Computed values

According to r2SCAN meta-GGA, NiIr5 [Cmmm] has a mean atomic volume of 13.7 Å³ per atom. According to r2SCAN meta-GGA, ordered LaIn0.25Ga0.75 [R-3m] has a mean atomic volume of 27.9 Å³ per atom. At the r2SCAN meta-GGA level, Sc2ReSi2 [P4/mbm] shows a mean atomic volume of 16.5 Å³ per atom. At the r2SCAN meta-GGA level, ErCuSn [P63/mmc] shows a mean atomic volume of 21.1 Å³ per atom. According to r2SCAN meta-GGA, Ba2DyCu3O7 [Pmmm] has a mean atomic volume of 13.2 Å³ per atom. According to r2SCAN+rVV10, Ba4AuSe3 [Pm-3m] has a mean atomic volume of 36.2 Å³ per atom. At the r2SCAN+U level, Ba2MnRuO6 [C2/m] shows a mean atomic volume of 13.3 Å³ per atom. According to r2SCAN meta-GGA, Ca2HfTiN4 [P2/m] has a mean atomic volume of 12.3 Å³ per atom.